- interstitial O in a non-crystalline In-Ga-Zn mixed oxide (In:Ga:Zn = 1:3:2 by moles of metal), site hosting a peroxide anion at net defect charge 0, cation–O distances 1.92 Å (Ga) and 2.12 Å (Zn) for one atom, 1.89 Å (Ga) and 2.00 Å (Zn) for the other, electron chemical potential at the CBM, ½O2 reference state: HISS (remark: a learned potential made the glass; not checked against measurements, and a related check on crystals missed; one site in one model; includes a lasting rearrangement of the glass) formation energy (charge -2) -2.25 eV
- atomic H adsorbed on Ru(0001) precovered with 3.1 Me-amd per nm², 1.59 nm² cell, Me-amd: N,N'-dimethylacetamidinate: optB88-vdW//rev-vdW-DF2 (remark: the same calculation in rev-vdW-DF2 missed its lab check on clean surfaces) formation energy (against H2(g)) -0.52 eV
- Ru(cyclo[C(CH2CH2)CHCHCHCH])(EtCp) adsorbed on Al/Ru-terminated RuAl(110): optB88-vdW//rev-vdW-DF2 (remark: the same calculation in rev-vdW-DF2 missed its lab check; an adsorbate's ring lies on the surface, and has nearly left its metal) formation energy (against Ru(s), CH4(g) and H2(g)) 12.18 eV
- chlorine interstitial defect in a-In-Zn-O, In/Zn = 2/1, at a site hosting a chloride anion at q = -1, Cl coordinated to Zn (2.23 Å) and In (2.79 Å), EF = EC, ½Cl2 reference: hybrid DFT (HSE06) (remark: a learned potential made the glass; not checked against measurements; one site in one model) formation energy (charge -1) -0.40 eV
- an In vacancy near the interface of Al2O3 on As-terminated In0.5Ga0.5As(001), 8.4 Å into the In0.5Ga0.5As from interface 2, the lower As-terminated (001) face of In0.5Ga0.5As against Al2O3, at a site bonded to 4 As, Fermi level at the VBM of In0.5Ga0.5As, against tetragonal In: DFT (r2SCAN) (remark: one site in one model; the defect moves or rebonds away from this site; not converged with the cell's size; not checked against measurements) formation energy (charge +1) 3.12 eV
- cyclic CH2CH2CH2CHCHCH adsorbed on the Ir(100) surface: RPBE//rev-vdW-DF2 (remark: the same calculation in rev-vdW-DF2 missed its lab check) formation energy (against CH4(g) and H2(g)) 5.81 eV
- F on O's site in amorphous In-Ga-Zn oxide (In:Ga:Zn = 1:3:6), at an O site originally bonded to Zn at 1.92 Å, Zn at 1.97 Å, Ga at 2.03 Å, In at 2.23 Å, Fermi level at the conduction band minimum, against ½F2 and ½O2: DD-PBE0 (remark: a learned potential made the glass; not checked against measurements; one site in one model; a lower form of another sort isn't counted) formation energy (charge +1) -0.08 eV
- Hf-on-Zn substitutional defect near the amorphous HfO2/amorphous InGaZn4O7 heterointerface, 1.5 Å into the amorphous InGaZn4O7 from interface 1, at a site bonded to 4 O, Fermi level at the VBM of amorphous InGaZn4O7, against hcp Hf and hcp Zn: HISS (remark: one site in one model; includes a wider rearrangement of the stack; not converged with the cell's size; a hybrid's energy for a metal is a doubtful reference; not checked against measurements) formation energy (charge +2) -11.90 eV
- NH2 on Cl-precovered Mo(321) (7.2 Cl/nm²), periodic surface cell of 1.11 square nanometres: RPBE//rev-vdW-DF2 (remark: the same calculation in rev-vdW-DF2 missed its lab check on clean surfaces) formation energy (against NH3(g) and H2(g)) -0.67 eV, change in adsorption energy from the clean surface (positive if weaker) 0.64 eV
- SiClI(ads) on CoSi2(110) with Co/Si termination: rev-vdW-DF2 (remark: this method missed its lab check) formation energy (against HCl(g), SiH4(g), HI(g) and H2(g)) -2.62 eV
- SiF on Si-terminated tetragonal WSi2(112) with 12.9 preadsorbed O atoms per nm², periodic surface cell of 1.24 square nanometres: optB88-vdW//rev-vdW-DF2 (remark: the same calculation in rev-vdW-DF2 missed its lab check on clean surfaces; the surface itself rearranges; the layer rearranges into a higher form than its reference, and a lower one may exist; may include a further rebuilding of the surface) formation energy (against HF(g), SiH4(g) and H2(g)) -0.10 eV, change in adsorption energy from the clean surface (positive if weaker) 1.08 eV
- oxygen vacancy close to the interface between amorphous Al2O3 and (-201) β-Ga2O3, 1.1 Å into the amorphous Al2O3 from interface 1, at a site bonded to 3 Al, Fermi level at the VBM of β-Ga2O3, against O2 molecules: hybrid DFT (HSE06) (remark: one site in one model; not checked against measurements) formation energy (charge +1) 3.23 eV, formation energy (charge 0) 6.54 eV
- O-vacancy defect near the interface between HfSiO4 and Si(001), 0.7 Å into the amorphous HfSiO4 from interface 2, the lower (001) face of Si against HfSiO4, at a site bonded to 2 Hf + 1 Si, Fermi level at the VBM of Si, against O2 molecules: hybrid DFT (HSE06) (remark: one site in one model; not converged with the cell's size; a lower structure may be missing; not checked against measurements) formation energy (charge +2) 5.14 eV
- interstitial O in amorphous In-Ga-Zn oxide (In:Ga:Zn = 3:2:1), at a site where it rests at charge 0 as a peroxide ion, with O bonded to Ga at 1.88 Å, In at 2.26 Å, and O bonded to In at 2.10 Å, In at 2.24 Å, Fermi level at the conduction band minimum, against ½O2: DD-PBE0 (remark: a learned potential made the glass; not checked against measurements, and a related check on crystals missed; one site in one model) formation energy (charge 0) 0.75 eV, formation energy (charge -2) -1.70 eV
- interstitial H2O (molecular or as 2 OH) in a-In-Ga-Zn-O with In:Ga:Zn = 1:2:1, at a site beside a void where it rests at charge 0 as two hydroxyls, with O bonded to Ga at 1.96 Å, Ga at 1.98 Å, and O bonded to In at 2.22 Å, In at 2.27 Å, In at 2.28 Å, Fermi level at the conduction band minimum, against water vapour: HISS (remark: a learned potential made the glass; not checked against measurements, and a related check on crystals missed; without dispersion; one site in one model) formation energy (charge 0) -1.66 eV
- near-interface V_N in a pseudomorphic Al0.5Ga0.5N/GaN(0001) heterostructure, 6.1 Å into the Al0.5Ga0.5N from interface 1, the Ga face, (0001), of GaN against Al0.5Ga0.5N, at a site bonded to 2 Al + 2 Ga, Fermi level at the VBM of GaN, against N2 molecules: hybrid DFT (HSE06) (remark: one site in one model; not checked against measurements) formation energy (charge +3) 0.65 eV, formation energy (charge +2) 1.24 eV, formation energy (charge +1) 1.75 eV, formation energy (charge 0) 5.05 eV, formation energy (charge -1) 8.61 eV
- O vacancy near the SiO2/Si0.75Ge0.25(001) interface, with Si0.75Ge0.25 strained to Si, in a-SiO2, 0.4 Å from interface 1, site bonded to 2 Si, EF at the Si0.75Ge0.25 VBM, referenced to molecular O2: HISS (remark: one site in one model; not checked against measurements) formation energy (charge +2) 7.78 eV, formation energy (charge +1) 7.85 eV, formation energy (charge 0) 5.25 eV
- interstitial carbon near the 4H-SiC(0001)/Al2O3 interface, 2.8 Å into the amorphous Al2O3 from interface 1, the Si face, (0001), of 4H-SiC against Al2O3, bonded to 1 Al + 2 O at charge +2, bonded to 2 Al + 1 H + 1 O at charge -2, Fermi level at the VBM of 4H-SiC, against graphite: hybrid DFT (HSE06) (remark: one site in one model; not checked against measurements) formation energy (charge +1) 3.02 eV
- W at the Hf site near the interface of a-HfO2 on ML WS2, 2.3 Å into the amorphous HfO2 from interface 1, at a site bonded to 6 O, Fermi level at the VBM of monolayer WS2, against bcc W and hcp Hf: r2SCAN+rVV10 (remark: one site in one model; not converged with the cell's size; not checked against measurements) formation energy (charge +2) 1.74 eV
- adsorbed CFO on Pt(111): optB88-vdW//rev-vdW-DF2 (remark: the same calculation in rev-vdW-DF2 missed its lab check) formation energy (against H2O(g), CH4(g), HF(g) and H2(g)) 1.67 eV
- Sn on Si's site near the interface of SiO2 on the polar faces of 4H-SiC, 1.2 Å into the amorphous SiO2 from interface 2, the C face, (000-1), of 4H-SiC against SiO2, at a site bonded to 1 C + 3 O, Fermi level at the VBM of 4H-SiC, against grey Sn and Si: hybrid DFT (HSE06) (remark: one site in one model; a hybrid's energy for a metal is a doubtful reference; not checked against measurements) formation energy (charge 0) 5.38 eV
- Co(CO) adsorbed on Al/Co-terminated CoAl(110) precovered with 13.2 Al per nm², 0.91 nm² cell: optB88-vdW//rev-vdW-DF2 (remark: the same calculation in rev-vdW-DF2 missed its lab check on clean surfaces) formation energy (against Co(s), CH4(g), H2O(g) and H2(g)) -0.37 eV, change in adsorption energy from the clean surface (positive if weaker) -2.21 eV
- Ge vacancy near the GeO2/Ge(001) interface, in Ge, d = 5.1 Å from interface 1, site CN = 4 (Ge), EF − EV(Ge) = 0, referenced to Ge: DFT (r2SCAN) (remark: one site in one model; a nearby site is lower; a lower state of another sort isn't counted; not checked against measurements) formation energy (charge -4) 3.99 eV
- N on O's site near the interface of amorphous Al2O3 on amorphous InGaZnO4, 2.7 Å into the amorphous InGaZnO4 from interface 2, at a site bonded to 1 Ga + 2 In + 1 Zn, Fermi level at the VBM of amorphous InGaZnO4, against N2 molecules and O2 molecules: hybrid DFT (HSE06) (remark: one site in one model; not checked against measurements) formation energy (charge 0) 4.65 eV